Calculated properties

Sr6SnO8(100) surface (space group No. 225), terminated by O over Sr4O2, from the bulk band edges by r²SCAN => electron affinity 1.20 eV
ordered CuIn0.5Al0.5S2(101) surface (space group No. 82), terminated by Cu over S, from the bulk band edges by HSE06 => electron affinity 4.02 eV
ilmenite-type LiNbO3 (space group R-3), (0001) surface, ending in Li over 3 O, from the bulk band edges by r²SCAN => electron affinity 2.54 eV [expt.: LiNbO3 (R3c): electron affinity 1.5 eV]
BaAl4S7(110) surface (space group No. 31), terminated by Al over S, from the bulk band edges by r²SCAN => electron affinity 3.30 eV
(NH4)2NaInF6 (space group Fm-3m), (110) surface, ending in 2 F over 2 H, from the bulk band edges by r²SCAN => electron affinity 2.72 eV
Al2WO6 (space group P-31m), (10-10) surface, ending in AlO2 over WO2, from the bulk band edges by r²SCAN => electron affinity 3.34 eV
C30H28CuN8O6S2(010) surface (space group No. 2), terminated by 2 H over 2 C, from the bulk band edges by r2SCAN+rVV10 => electron affinity 4.19 eV
YVO4(001) surface (space group No. 63), terminated by a half layer of Y over O, from the bulk band edges by HSE06 => electron affinity 2.04 eV
NbP2S8 (space group P-4n2), (101) surface, ending in S (out of PS) over P, from the bulk band edges by HSE06 => electron affinity 3.73 eV
Dy4B4O11F2(20-1) surface (space group No. 15), terminated by BO (out of BOF) over F (out of BOF), O, O, O, B, DyO, Dy2O, DyO, B, O, O, O, BOF, BOF and O, from the bulk band edges by r²SCAN (remark: 4f levels left out) => electron affinity 0.96 eV
Sm2SCl4 (space group C2/c), (110) surface, ending in Cl over SmCl2, from the bulk band edges by r²SCAN (remark: 4f levels left out) => electron affinity 2.74 eV
ordered AgIn0.5Ga0.5Te2(001) surface (space group No. 82), terminated by a half layer of AgGa over 2 Te, from the bulk band edges by r2SCAN+rVV10 => electron affinity 3.94 eV
Ba3Ta2VO9(01-11) surface (space group No. 164), terminated by Ta2VO6 over Ba3O3, from the bulk band edges by HSE06 (remark: The ionisation energy lies outside the usual range, so it may be wrong) => electron affinity 2.09 eV
α-B2O3(01-11) surface (space group No. 152), terminated by BO2 over O, from the bulk band edges by r²SCAN => electron affinity 1.33 eV
CuMnO2(100) surface (space group No. 12), terminated by O over CuMn, from the bulk band edges by r2SCAN+U => electron affinity 4.40 eV
ordered CuGaTe0.5S1.5(11-1) surface (space group No. 5), terminated by Ga over 2 S, from the bulk band edges by r²SCAN => electron affinity 4.27 eV
NiCoCr4S8(100) surface (space group No. 216), terminated by Cr2S4 over Co, Cr2S4 and Ni, from the bulk band edges by HSE06 => electron affinity 5.40 eV
Sr2WO5(001) surface (space group No. 15), terminated by a half layer of O over Sr, from the bulk band edges by HSE06 => electron affinity 1.57 eV
rock-salt PbSe (space group Fm-3m), (111) surface, ending in half a plane of Pb over Se, from the bulk band edges by r2SCAN+rVV10 => electron affinity 3.42 eV [expt.: PbSe (Fm-3m): electron affinity 4.2 eV]
K2SeBr6(100) surface (space group No. 128), terminated by a half layer of Br over a half layer of Br and K2SeBr2, from the bulk band edges by r2SCAN+rVV10 => electron affinity 4.83 eV
Al2(SO4)(OH)3Cl·6H2O (space group C2/c), (010) surface, ending in 2 H over 2 O, from the bulk band edges by r2SCAN+rVV10 => electron affinity 1.34 eV
YCu2O4(11-1) surface (space group No. 15), terminated by O over YO, from the bulk band edges by HSE06 => electron affinity 4.42 eV
KNaTeO3·3H2O(11-20) surface (space group No. 159), terminated by H over O (out of O3H), H, O (out of OH) and H, from the bulk band edges by HSE06 => electron affinity 0.77 eV
MnZr(BO3)2 (space group R-3), (10-14) surface, ending in O over O and MnZrB2O2, from the bulk band edges by HSE06 => electron affinity 2.50 eV